Simulation summary

We ran r2SCAN+rVV10 on C16H11BrCl2O2 [P-1] and found that its effective mass of electrons is 5.50 m0. We ran DFT (r2SCAN) on Cu2Rh3Sr [P6/mmm] and found that its L* (CIELAB colour) is 86, its a* value is -1, its CIELAB yellow-blue coordinate b* is 5 and its CIELAB chroma is 5. We ran r2SCAN+rVV10 on BrCrTe [P3m1] and found that its single-crystal elastic constant C11 is 82.8 GPa, its single-crystal elastic constant C12 is 20.6 GPa, its single-crystal elastic constant C13 is 10.2 GPa, its single-crystal elastic constant C33 is 27.0 GPa, its single-crystal elastic constant C44 is 7.0 GPa and its single-crystal elastic constant C14 is -3.1 GPa. We ran r2SCAN+rVV10 on Bi4La8SbTe3 [R-3m] and found that its zz component of the Sb electric-field-gradient tensor in its principal axis system is -1.83 ×10²¹ V/m², its Sb quadrupolar asymmetry parameter η_Q is 0.00, its magnitude of the Sb quadrupole coupling constant is 24.1 MHz, its highest Sb NQR frequency is 7.22 MHz, its zz component of the Te electric-field-gradient tensor in its principal axis system is 1.86 ×10²¹ V/m² and its Te quadrupolar asymmetry parameter η_Q is 0.74.